Simulation summary

- gaseous InCpCl2, name: dichloro(cyclopentadienyl)indium: ωB97M-V//ωB97X-D3(BJ) In 5s character of the excess-electron orbital in the rearranged anion 37 %, In 5p character of the excess-electron orbital in the rearranged anion 24 %, Cl 3p character of the excess-electron orbital in the rearranged anion 18 %, C 2p character of the excess-electron orbital in the rearranged anion 14 %, weight of the added electron's orbital outside the occupied free-atom shells after rearrangement of the anion 7 %, ⟨r²⟩^(1/2) of the extra electron's orbital in the rearranged anion 2.2 Å